DFT results

wurtzite Al0.67Sc0.33N with Y on 8.33% of the cation sites ((0001) film at 0% biaxial strain, one quasi-random Al28Sc16Y4N48 cell, lowest unconstrained path found for polarization reversal in 48 formula units) was studied in r²SCAN+rVV10 (remark: not checked against measurements), where its switching barrier equals 67.6 meV per formula unit.

Within r2SCAN, polar o-Hf₀.₅Zr₀.₅O₂ with 6.25% of the cations replaced by Ti ((001) film at +1% biaxial strain, one quasi-random Hf15Zr15Ti2O64 cell, uniform polarization reversal with the polar and spacer layers swapping roles) (remark: not checked against measurements) is found to have a switching barrier of 21.0 meV per formula unit, an energy of the reversed state relative to the start, with the dopants left in place of -0.1 meV per formula unit and a spontaneous polarization (half the charge switched along c) of 44.6 μC/cm².

Within HSE06 on r²SCAN+rVV10 geometries, polar orthorhombic (Pca21) ZrO₂ with Lu on 6.25% of the cation sites and compensating vacancies on 1.56% of the O sites (stress-free, one quasi-random Zr30Lu2O63 cell, lowest unconstrained path found for polarization reversal in 32 formula units) (remark: not checked against measurements) is found to have a switching barrier of 27.5 meV per formula unit.

polar o-Hf₀.₅Zr₀.₅O₂ with 6.25% of the cations replaced by Si ((111) film at -1% biaxial strain, one quasi-random Hf15Zr15Si2O64 cell, uniform polarization reversal through the tetragonal structure) was studied in HSE06 on r²SCAN+rVV10 geometries (remark: not checked against measurements; the path passes a structure below both polar states; the tetragonal structure is distorted), where its switching barrier equals 15.1 meV per formula unit.

Within PBEsol, polar orthorhombic (Pca21) HfO₂ with Fe on 12.5% of the cation sites and compensating vacancies on 3.12% of the O sites (stress-free, one quasi-random Hf28Fe4O62 cell, uniform polarization reversal with oxygen crossing the cation planes, through Pbcm) (remark: not checked against measurements; includes an atom's hop to another site) is found to have a switching barrier of 134.3 meV per formula unit, an energy of the reversed state relative to the start, with the dopants left in place of 17.9 meV per formula unit and a spontaneous polarization (half the charge switched along c) of 72.3 μC/cm².

Within HSE06 on r²SCAN+rVV10 geometries, wurtzite-type Al₀.₇₅Sc₀.₂₅N with gallium substituted on 16.7% of the cation sites ((0001) film at +2% biaxial strain, one quasi-random Al28Sc12Ga8N48 cell, lowest unconstrained path found for polarization reversal in 48 formula units) (remark: not checked against measurements) is found to have a switching barrier of 61.7 meV per formula unit.

wurtzite-type ZnO with magnesium substituted on 66.7% of the cation sites ((0001) film at -3% biaxial strain, one quasi-random Mg32Zn16O48 cell, uniform polarization reversal through the layered hexagonal structure) was studied in LDA (remark: not checked against measurements), where its switching barrier equals 207.3 meV per formula unit and its energy of the reversed state relative to the start, with the dopants left in place equals -0.3 meV per formula unit.

wurtzite AlN with B on 8.33% of the cation sites ((0001) film at -3% biaxial strain, one quasi-random Al44B4N48 cell, uniform polarization reversal through the layered hexagonal structure) was studied in r2SCAN (remark: not checked against measurements), where its switching barrier equals 579.4 meV per formula unit and its energy of the reversed state relative to the start, with the dopants left in place equals 0.0 meV per formula unit.

Within HSE06 on r²SCAN+rVV10 geometries, wurtzite-type GaN with ytterbium substituted on 4.17% of the cation sites (stress-free, one quasi-random Ga46Yb2N48 cell, uniform polarization reversal through the layered hexagonal structure) (remark: not checked against measurements) is found to have a switching barrier of 455.7 meV per formula unit.

Within PBEsol, polar orthorhombic (Pca21) ZrO2 with uncompensated vacancies on 1.56% of the O sites (stress-free, Zr32O63 cell, uniform polarization reversal with oxygen crossing the cation planes, through Pbcm) (remark: not checked against measurements) is found to have a switching barrier of 124.1 meV per formula unit, an energy of the reversed state relative to the start, with the dopants left in place of 0.1 meV per formula unit and a spontaneous polarization (half the charge switched along c) of 65.3 μC/cm².

polar orthorhombic (Pca21) HfO₂ ((011) film at -2% biaxial strain, uniform polarization reversal with the polar and spacer layers swapping roles) was studied in r2SCAN (remark: not checked against measurements), where its switching barrier equals 75.0 meV per formula unit and its spontaneous polarization (half the charge switched along c) equals 56.6 μC/cm².

Within HSE06 on r²SCAN+rVV10 geometries, polar orthorhombic (Pca21) ZrO2 with Ca on 3.12% of the cation sites and compensating vacancies on 1.56% of the O sites ((111) film at +2% biaxial strain, one quasi-random Zr31CaO63 cell, uniform polarization reversal with oxygen crossing the cation planes, through Pbcm) (remark: not checked against measurements) is found to have a switching barrier of 168.1 meV per formula unit.

Within r²SCAN+rVV10, wurtzite GaN with Mg on 6.25% of the cation sites and compensating vacancies on 2.08% of the N sites (stress-free, one quasi-random Ga45Mg3N47 cell, uniform polarization reversal through the layered hexagonal structure) (remark: not checked against measurements) is found to have a switching barrier of 419.5 meV per formula unit and an energy of the reversed state relative to the start, with the dopants left in place of -1.2 meV per formula unit.

Within PBEsol, wurtzite AlN with Sc on 16.7% of the cation sites ((0001) film at 0% biaxial strain, one quasi-random Al40Sc8N48 cell, uniform polarization reversal through the layered hexagonal structure) (remark: not checked against measurements) is found to have a switching barrier of 288.5 meV per formula unit and an energy of the reversed state relative to the start, with the dopants left in place of 0.9 meV per formula unit.

polar orthorhombic (Pca21) ZrO2 with La on 3.12% of the cation sites and Ta on 3.12% of the cation sites (stress-free, one quasi-random Zr30LaTaO64 cell, uniform polarization reversal through the tetragonal structure) was studied in PBEsol (remark: not checked against measurements), where its switching barrier equals 36.4 meV per formula unit, its energy of the reversed state relative to the start, with the dopants left in place equals -3.7 meV per formula unit and its spontaneous polarization (half the charge switched along c) equals 53.2 μC/cm².

Within r²SCAN+rVV10, wurtzite-type Al₀.₇₅Sc₀.₂₅N with gallium substituted on 8.33% of the cation sites ((0001) film at -1% biaxial strain, one quasi-random Al32Sc12Ga4N48 cell, lowest unconstrained path found for polarization reversal in 48 formula units) (remark: not checked against measurements) is found to have a switching barrier of 86.9 meV per formula unit.

Within PBEsol, polar orthorhombic (Pca21) ZrO2 with Ta on 12.5% of the cation sites and compensating vacancies on 3.12% of the cation sites (stress-free, one quasi-random Zr27Ta4O64 cell, uniform polarization reversal with the polar and spacer layers swapping roles) (remark: not checked against measurements) is found to have a switching barrier of 43.3 meV per formula unit, an energy of the reversed state relative to the start, with the dopants left in place of 3.5 meV per formula unit and a spontaneous polarization (half the charge switched along c) of 54.2 μC/cm².

Within PBEsol, polar orthorhombic (Pca21) Hf₀.₅Zr₀.₅O₂ ((111) film at -2% biaxial strain, one quasi-random Hf16Zr16O64 cell, uniform polarization reversal with the polar and spacer layers swapping roles) (remark: not checked against measurements) is found to have a switching barrier of 46.1 meV per formula unit and a spontaneous polarization (half the charge switched along c) of 58.2 μC/cm².

Within HSE06 on r²SCAN+rVV10 geometries, polar orthorhombic (Pca21) ZrO₂ with Mn on 9.38% of the cation sites and compensating vacancies on 4.69% of the O sites (stress-free, one quasi-random Zr29Mn3O61 cell, uniform polarization reversal through the tetragonal structure) (remark: not checked against measurements; a more distorted form of the stress-free polar phase is lower; probably an upper bound; an electronic state is unsure; the tetragonal structure is no minimum here, so the path may pass by others) is found to have a switching barrier of 15.0 meV per formula unit.

polar orthorhombic (Pca21) HfO2 with Gd on 3.12% of the cation sites, Sc on 3.12% of the cation sites and compensating vacancies on 1.56% of the O sites (stress-free, one quasi-random Hf30GdScO63 cell, uniform polarization reversal with oxygen crossing the cation planes, through Pbcm) was studied in PBEsol (remark: not checked against measurements), where its switching barrier equals 164.3 meV per formula unit, its energy of the reversed state relative to the start, with the dopants left in place equals 3.3 meV per formula unit and its spontaneous polarization (half the charge switched along c) equals 67.0 μC/cm².

Sc-doped polar orthorhombic (Pca2_1) Hf₀.₅Zr₀.₅O₂ with Sc on 6.25% of cation sites, compensating vacancies on 1.56% and uncompensated vacancies on 3.12% of the O sites (stress-free, one quasi-random Hf15Zr15Sc2O61 cell, uniform polarization reversal through the tetragonal structure) was studied in HSE06 on r²SCAN+rVV10 geometries (remark: not checked against measurements), where its switching barrier equals 44.0 meV per formula unit.

polar orthorhombic (Pca21) HfO2 with La on 3.12% of the cation sites, Sc on 3.12% of the cation sites and compensating vacancies on 1.56% of the O sites (stress-free, one quasi-random Hf30LaScO63 cell, uniform polarization reversal through the tetragonal structure) was studied in r²SCAN+rVV10 (remark: not checked against measurements; the tetragonal structure is distorted), where its switching barrier equals 67.5 meV per formula unit, its energy of the reversed state relative to the start, with the dopants left in place equals 28.6 meV per formula unit and its spontaneous polarization (half the charge switched along c) equals 49.4 μC/cm².

hexagonal wurtzite AlN containing indium on 25% of cation sites, arranged as whole columns along [0001] (stress-free, Al36In12N48 cell, lowest unconstrained path found for polarization reversal in 48 formula units) was studied in r²SCAN+rVV10 (remark: not checked against measurements), where its switching barrier equals 96.9 meV per formula unit.

Within r²SCAN+rVV10, polar orthorhombic (Pca21) HfO₂ with Yb on 12.5% of the cation sites and compensating vacancies on 3.12% of the O sites (stress-free, one quasi-random Hf28Yb4O62 cell, lowest unconstrained path found for polarization reversal in 32 formula units) (remark: not checked against measurements) is found to have a switching barrier of 34.0 meV per formula unit.

the polar Pca2₁ phase of HfO₂ with 6.25 cat.% La and 6.25 cat.% Ta (stress-free, one quasi-random Hf28La2Ta2O64 cell, lowest unconstrained path found for polarization reversal in 32 formula units) was studied in r²SCAN+rVV10 (remark: not checked against measurements; the saddle is unconfirmed), where its switching barrier equals 36.7 meV per formula unit.

wurtzite AlN with Mg on 8.33% of the cation sites and O on 8.33% of the anion sites (stress-free, one quasi-random Al44Mg4N44O4 cell, uniform polarization reversal through the layered hexagonal structure) was studied in PBEsol (remark: not checked against measurements), where its switching barrier equals 157.7 meV per formula unit and its energy of the reversed state relative to the start, with the dopants left in place equals 0.7 meV per formula unit.

Within HSE06 on r²SCAN+rVV10 geometries, wurtzite AlN alloyed with Sc at 41.7% of cation sites, with Sc filling contiguous (0001) planes in turn (stress-free, Al28Sc20N48 cell, uniform polarization reversal through the layered hexagonal structure) (remark: not checked against measurements) is found to have a switching barrier of 52.8 meV per formula unit.

w-GaN with 6.25% O on the anion sublattice and 2.08% compensating vacancies on the cation sublattice (stress-free, Ga47N45O3 cell, uniform polarization reversal through the layered hexagonal structure) was studied in r2SCAN (remark: not checked against measurements), where its switching barrier equals 456.7 meV per formula unit and its energy of the reversed state relative to the start, with the dopants left in place equals 0.0 meV per formula unit.

Within PBEsol, polar orthorhombic (Pca21) Hf0.5Zr0.5O2 with V on 12.5% of the cation sites and compensating vacancies on 3.12% of the cation sites (stress-free, one quasi-random Zr14Hf13V4O64 cell, uniform polarization reversal with oxygen crossing the cation planes, through Pbcm) (remark: not checked against measurements) is found to have a switching barrier of 127.1 meV per formula unit, an energy of the reversed state relative to the start, with the dopants left in place of -0.8 meV per formula unit and a spontaneous polarization (half the charge switched along c) of 83.9 μC/cm².

wurtzite GaN with La on 8.33% of the cation sites ((0001) film at +2% biaxial strain, one quasi-random Ga44La4N48 cell, uniform polarization reversal through the layered hexagonal structure) was studied in LDA (remark: not checked against measurements), where its switching barrier equals 426.2 meV per formula unit, its energy of the reversed state relative to the start, with the dopants left in place equals 1.3 meV per formula unit and its spontaneous polarization (half the charge switched along c) equals 120.5 μC/cm².

Within PBEsol, polar orthorhombic (Pca21) ZrO₂ with Al on 6.25% of the cation sites and compensating vacancies on 1.56% of the O sites ((001) film at -3% biaxial strain, one quasi-random Zr30Al2O63 cell, lowest unconstrained path found for polarization reversal in 32 formula units) (remark: not checked against measurements) is found to have a switching barrier of 28.8 meV per formula unit.

Within LDA, AlN (wurtzite), La content 16.7% of all cation sites, La in alternate (0001) layers only (stress-free, Al40La8N48 cell, lowest unconstrained path found for polarization reversal in 48 formula units) (remark: not checked against measurements) is found to have a switching barrier of 57.5 meV per formula unit.